Computed values

With r2SCAN, we obtain for Sr3Ga2SnSi [Imm2] (+2.25% shear strain between [001] and [100]) a density of states within about 0.2 eV of the Fermi level of 0.277 states/eV per atom, an energy relative to the unstrained cell of 1.425 meV/atom and a shear stress of 0.696 GPa. Calculations on orthorhombic Ta₅Mo intermetallic [#65] with MS-PBEl yield a density of states within about 0.2 eV of the Fermi level of 1.117 states/eV per atom.